Simulation summary

PbCd4Te5 (space group R3m)
functional: TASK
conduction-band effective mass: 0.21 m0

CuAs₂O₆ (space group P1̄, no. 2), -2.4% uniaxial strain parallel to [010]
functional: HSE06+D3
longest Cu–neighbour distance in the first coordination sphere: 2.003 Å
avg. transverse strain εT: 0.638 %

Pd₄Mo₄VTi₃ (space group Pmm2, no. 25)
functional: SevenNet-l3i5 (machine-learned potential)
total energy with respect to the I4mm-ordered phase: 1.177 meV/atom

CoVGe (space group P6₃mc, no. 186)
functional: r2SCAN
remark: without LO-TO splitting
maximum zone-center phonon frequency (no LO-TO splitting): 331 cm^-1

CuAu₃ (space group P2₁/m, no. 11)
functional: HSE06
remark: doubtful: it includes the strain energy of another functional's geometry
ΔHf: -0.04 eV per atom
experimental value: CuAu3 (phase not stated): formation enthalpy -16.1 kJ/mol (298 K)

B₂PN (space group I4̄2d, no. 122)
functional: PBEsol
remark: without LO-TO splitting
maximum zone-center phonon frequency (no LO-TO splitting): 924 cm^-1

Al₂CrTa₃C₂ (space group P3m1, no. 156), biaxial ε∥ = +2%, (0001) plane
functional: HSE06
electronic density of states near the Fermi level (within about 0.2 eV): 0.284 states/eV per atom
E_strain: 12.68 meV/atom
mean in-plane stress (negative in compression): 6.925 GPa

Al₄AgPt₂Ru (space group Pmmm, no. 47)
functional: mBEEF
electronic density of states near the Fermi level (within about 0.2 eV): 0.280 states/eV per atom

Pt5CuP (space group P4/mmm)
functional: LDA
wavenumber of the lowest-lying optical phonon at the Brillouin zone centre (negative if imaginary): 60.43 cm^-1

InBiTeSe (space group R3m, no. 160)
functional: SevenNet-0 (machine-learned potential)
remark: doubtful: it relaxed to a cell whose proportions differ from the given one's by over 8%
volume per atom: 33.1 Å³ per atom

Nb6InGa (space group Pm-3)
functional: r2SCAN
a-axis lattice constant: 5.233 Å
ρ: 8.600 g/cm³
avg. NN distance rNN: 2.638 Å

TaTi₂SiGe₅ (space group C2, no. 5)
functional: optB88-vdW
remark: doubtful: it includes the strain energy of another functional's geometry
ΔHf: -0.31 eV per atom